Relaxed structures from a DFT study of MoO2Br2 adsorbed on Mo/N-terminated β-Mo2N(001)

They can include metastable forms and reference structures, such as a clean host or a free molecule. Learned potentials proposed many of the starting structures, and made any amorphous part.

A slab (Br2Mo73N36O2), relaxed in rev-vdW-DF2 with the first 72 atoms held:
113
Lattice="12.0037 0 0 -3.0009 9.0027 0 0 0 25" pbc="T T F"
Mo 1.511 1.5 6
Mo 7.512 1.5 6
Mo -1.49 4.501 6
Mo 4.511 4.501 6
Mo 1.51 7.502 6
Mo 7.512 7.502 6
N 0.01 0 6.094
N 6.012 0 6.094
N 3.011 3.001 6.094
N 9.013 3.001 6.094
N 0.01 6.002 6.094
N 6.012 6.002 6.094
Mo 4.511 1.5 6.188
Mo 10.513 1.5 6.188
Mo 1.511 4.501 6.188
Mo 7.512 4.501 6.188
Mo -1.49 7.502 6.188
Mo 4.511 7.502 6.188
Mo 3.011 0 7.997
Mo 9.013 0 7.997
Mo 0.01 3.001 7.997
Mo 6.012 3.001 7.997
Mo 3.011 6.002 7.997
Mo 9.013 6.002 7.997
N 1.511 1.5 8.091
N 7.512 1.5 8.091
N -1.49 4.501 8.091
N 4.511 4.501 8.091
N 1.51 7.502 8.091
N 7.512 7.502 8.091
Mo 0.01 0 8.185
Mo 6.012 0 8.185
Mo 3.011 3.001 8.185
Mo 9.013 3.001 8.185
Mo 0.01 6.002 8.185
Mo 6.012 6.002 8.185
Mo 4.511 1.5 9.993
Mo 10.513 1.5 9.993
Mo 1.511 4.501 9.993
Mo 7.512 4.501 9.993
Mo -1.49 7.502 9.993
Mo 4.511 7.502 9.993
N 3.011 0 10.088
N 9.013 0 10.088
N 0.01 3.001 10.088
N 6.012 3.001 10.088
N 3.011 6.002 10.088
N 9.013 6.002 10.088
Mo 1.511 1.5 10.182
Mo 7.512 1.5 10.182
Mo -1.49 4.501 10.182
Mo 4.511 4.501 10.182
Mo 1.51 7.502 10.182
Mo 7.512 7.502 10.182
Mo 0.01 0 11.99
Mo 6.012 0 11.99
Mo 3.011 3.001 11.99
Mo 9.013 3.001 11.99
Mo 0.01 6.002 11.99
Mo 6.012 6.002 11.99
N 4.511 1.5 12.084
N 10.513 1.5 12.084
N 1.511 4.501 12.084
N 7.512 4.501 12.084
N -1.49 7.502 12.084
N 4.511 7.502 12.084
Mo 3.011 0 12.178
Mo 9.013 0 12.178
Mo 0.01 3.001 12.178
Mo 6.012 3.001 12.178
Mo 3.011 6.002 12.178
Mo 9.013 6.002 12.178
N 8.999 3.008 14.041
N 5.994 6.015 14.046
N -2.991 8.999 14.034
N 6.005 0.002 14.051
Mo 1.491 1.49 14.133
Mo 7.513 1.521 14.113
N 3.012 3.001 14.051
Mo 10.501 4.476 14.144
N 0.019 5.988 14.053
Mo 7.527 7.518 14.132
Mo 10.52 1.491 14.25
Mo 4.503 4.503 14.161
Mo 1.515 7.501 14.161
Mo 4.517 1.51 14.264
Mo 1.538 4.523 14.254
Mo 7.51 4.527 14.252
Mo -1.497 7.481 14.258
Mo 4.476 7.479 14.251
Mo 3.021 0.004 15.966
Mo 3.045 3.017 16.047
Mo 6.005 3.002 15.974
Mo 0.018 6.04 16.041
Mo 3.014 6.009 15.966
Mo 6.002 5.976 16.035
Mo 9.01 6.003 15.969
Mo 2.967 8.986 16.045
Mo 9.025 0.049 16.094
Mo -0.001 2.98 16.078
Mo 9.083 2.975 16.116
Mo 11.959 0.063 16.175
N 1.578 1.488 16.23
N 7.443 1.52 16.21
N -1.477 4.556 16.241
N 7.514 7.443 16.25
N 4.501 4.519 16.356
N 1.515 7.491 16.362
O 9.098 0.144 18.087
O 11.882 0.144 18.149
Mo 10.478 1.346 18.066
Br 0.274 3.247 18.67
Br 8.718 3.285 18.69
